DFT results

first intermediate in the aqueous cleavage of the Si-N bond of Si(SiH3)2(NH2)-NHSiH3 (a cluster model of silicon-rich nitride) by HF, 3 further explicit waters, etchant at 1 mol/L, associative path; at this point: adduct; ωB97M-V/SMD//B3LYP-D4; Si-N Wiberg bond order (bond to the leaving group): 0.77; intrinsic atomic orbital charge on the central Si: 1.00 e; intrinsic atomic orbital charge on the leaving N: -1.15 e; Si-F Wiberg bond order (new bond): 0.42
first intermediate in the aqueous cleavage of the Si-N bond of SiF₃-N(CH₃)SiH₃ (a cluster model of SiCN) by HF with H₃O⁺, 3 further explicit waters, etchant at 1 mol/L, its parts already together, associative path; at this point: adduct; ωB97M-V/SMD//B3LYP-D4; Si-N Wiberg bond order (bond to the leaving group): 0.69; intrinsic atomic orbital charge on the central Si: 2.00 e; intrinsic atomic orbital charge on the leaving N: -1.00 e
2nd intermediate of H₃PO₄ with H₃O⁺ cleaving the Si–N bond of Si(NHSiH₃)(OH)₂–NHSiH₃ (cluster model, silicon nitride) in aqueous solution, 3 further explicit waters, etchant at 1 mol/L, its parts already together, associative path; at this point: adduct; ωB97M-V/SMD//B3LYP-D4; Si-N Wiberg bond order (bond to the leaving group): 0.42; intrinsic atomic orbital charge on the central Si: 1.80 e; intrinsic atomic orbital charge on the leaving N: -0.93 e
third intermediate in the aqueous cleavage of the Si-N bond of Si(NH2)F2-NHSiH3 (a cluster model of silicon nitride) by H3PO4 with H3O⁺, 3 further explicit waters, etchant at 1 mol/L, its parts already together, associative path; at this point: adduct; ωB97M-V/SMD//B3LYP-D4; Si-N Wiberg bond order (bond to the leaving group): 0.48; intrinsic atomic orbital charge on the central Si: 1.89 e; intrinsic atomic orbital charge on the leaving N: -0.92 e
the third transition state in the aqueous cleavage of the Si-N bond of SiF3-N(CH3)2 (a cluster model of SiCN) by water, 3 further explicit waters, in pure water, associative path; at this point: 2 H transfers; ωB97M-V/SMD//B3LYP-D4; Si-N Wiberg bond order (bond to the leaving group): 0.65; intrinsic atomic orbital charge on the central Si: 1.96 e; intrinsic atomic orbital charge on the leaving N: -0.68 e
transition state 1 of the aqueous Si(NH₂)₂(OH)-NHSiH₃ + HF reaction (Si-N cleavage, silicon nitride cluster model), no further explicit waters, etchant at 1 mol/L, associative path; at this point: Si-F forms; ωB97M-V/SMD//B3LYP-D4; Si-N Wiberg bond order (bond to the leaving group): 0.76; intrinsic atomic orbital charge on the central Si: 1.82 e; intrinsic atomic orbital charge on the leaving N: -1.20 e; Si-F Wiberg bond order (forming bond): 0.15
the second transition state in the aqueous cleavage of the Si-N bond of Si(CH3)2(NH2)-NHSiH3 (a cluster model of SiCN) by water (helped by NH3), 3 further explicit waters, etchant at 1 mol/L, associative path; at this point: Si-N breaks and 2 H transfers; ωB97M-V/SMD//B3LYP-D4; Si-N Wiberg bond order (bond to the leaving group): 0.48; intrinsic atomic orbital charge on the central Si: 1.59 e; intrinsic atomic orbital charge on the leaving N: -1.04 e
the second transition state in the aqueous cleavage of the Si-N bond of SiF3-N(SiH3)2 (a cluster model of silicon nitride) by HF, 6 further explicit waters, etchant at 1 mol/L, associative path; at this point: Si-O forms; ωB97M-V/SMD//B3LYP-D4; Si-N Wiberg bond order (bond to the leaving group): 0.69; intrinsic atomic orbital charge on the central Si: 1.97 e; intrinsic atomic orbital charge on the leaving N: -1.32 e; Si-O Wiberg bond order (forming bond): 0.10
TS2, H₃O⁺-mediated aqueous hydrolysis of Si-N in the cluster Si(NHSiH₃)(OH)₂-NHSiH₃ (silicon nitride model), 3 further explicit waters, etchant at 1 mol/L, associative path; at this point: H transfer; ωB97M-V/SMD//B3LYP-D4; Si-N Wiberg bond order (bond to the leaving group): 0.42; intrinsic atomic orbital charge on the leaving N: -0.93 e
transition state in the aqueous cleavage of the Si-N bond of Si(CH3)3-NHSiH3 (a cluster model of SiCN) by HO2⁻ (keeping its O-O bond), 3 further explicit waters, etchant at 1 mol/L, direct path with no adduct; at this point: Si-O forms, Si-N breaks and H transfer; ωB97M-V/SMD//B3LYP-D4; Si-N Wiberg bond order (bond to the leaving group): 0.42; intrinsic atomic orbital charge on the central Si: 1.46 e; intrinsic atomic orbital charge on the leaving N: -1.05 e; Si-O Wiberg bond order (forming bond): 0.42
second activated complex formed when an aqueous H₂PO₄⁻ ion cleaves the silicon–nitrogen bond of the SiCN model compound Si(CH₃)₂(NH₂)-NHSiH₃, 3 further explicit waters, etchant at 1 mol/L, associative path; at this point: H transfer; ωB97M-V/SMD//B3LYP-D4; Si-N Wiberg bond order (bond to the leaving group): 0.53; intrinsic atomic orbital charge on the central Si: 1.59 e; intrinsic atomic orbital charge on the leaving N: -1.09 e
transition state 2 along the aqueous HF + HCl pathway cleaving Si-N in Si(NHSiH₃)(NH₂)₂-NH₂, a cluster representing silicon nitride, 3 further explicit waters, etchant at 1 mol/L, its parts already together, associative path; at this point: 2 H transfers; ωB97M-V/SMD//B3LYP-D4; Si-N Wiberg bond order (bond to the leaving group): 0.87; intrinsic atomic orbital charge on the central Si: 1.73 e; intrinsic atomic orbital charge on the leaving N: -1.03 e